First-principles data

Within the study of doping limits (r²SCAN+rVV10, against HSE06's band edges), trigonal Ta3TeI4Br3 (space group P3m1) is found to have a n-type doping limit below the conduction-band bottom of 0.00 eV and a p-type doping limit above the valence-band top of -0.09 eV.
Within r²SCAN, trigonal Mg3TeSe2 (space group P-3m1) is found to have an electronic permittivity by r2SCAN of 6.42.
a (310)-oriented monoclinic Cr12Ba17NaS36 surface (space group C2) was studied in r²SCAN, where its surface energy equals 0.6 J/m².
Within the study of doping limits (r²SCAN, against HSE06's band edges), Li3PS4 (space group Pmn21) is found to have a n-type doping limit below the conduction-band bottom of 1.251 eV and a p-type doping limit above the valence-band top of 0.68 eV.
Within DD-r²SCANH with spin-orbit coupling, monoclinic PtC8S4F12 (space group P21/c) is found to have an excess of the least direct gap over the band gap by DD-r2SCANH of 0.00 eV.
Within r²SCAN, a (131)-oriented orthorhombic Nb3SiC surface (space group Cmcm) is found to have a surface energy of 2.4 J/m².
Within r²SCAN, tetragonal CuMn3La2Ge4 (space group P-4m2) is found to have an elongation of the equilibrium shape of 1, a flatness of the equilibrium shape of 1.41, a mean surface energy of the equilibrium shape of 1.03 J/m² and a formation energy of a 5 nm particle of -0.455 eV per atom.
Within r²SCAN+rVV10, triclinic Hg7PtAs16 (space group P-1) is found to have a volume of 23 Å³ per atom.
In the lab, Cu3AsS4 (Pmn21) shows a density of 4.37 g/cm³ (enargite). Within r²SCAN+rVV10, enargite Cu3AsS4 is found to have a density of 4.58 g/cm³, an energy above competing phases of 25 meV/atom and a cohesive energy of 3.76 eV/atom.
The (100) surface of BaPbI4 (space group C2/m) was studied in r²SCAN+rVV10, where its semilocal electron affinity equals 3.65 eV and its semilocal ionisation energy equals 6.54 eV.
Within r²SCAN, a (110)-oriented surface of potarite (HgPd) (remark: on (110), next to Pd) is found to have a barrier to splitting gaseous H2S in r2SCAN of 0.19 eV, a barrier to splitting adsorbed H2S in r2SCAN of 0.62 eV and a transition-state energy for splitting H2S in r2SCAN of 0.189 eV.
Experimentally, CdTe (zincblende, F-43m) has a formation enthalpy of -22.1 kcal/mol. Within r²SCAN+rVV10, zinc-blende cadmium telluride (spin-restricted) is found to have a formation energy of -0.5 eV per atom.
trigonal BaTa2O6 (barium metatantalate) (space group P-31m) was studied in HSE06, of the electrons alone, at long wavelengths, where its birefringence equals 0.215 and its refractive index equals 1.872.
chalcopyrite SnBeP2 was studied in an optimally tuned hybrid with spin-orbit coupling, where its calculated band gap equals 1.6 eV.
Within a search for hops corrected in HSE06 (with a learned potential, which alone relaxed some or all structures), orthorhombic V2SrO5 (space group Pmmn) (ion: Li, by: interstitial, directions: 1) is found to have a migration barrier for interstitial Li along the easiest path, by HSE06 of 0.41 eV.
A neutral Se vacancy in orthorhombic In5As3Se3 (space group Pmm2) (Se-rich growth conditions) was studied in r²SCAN, where its formation energy equals 1.4 eV.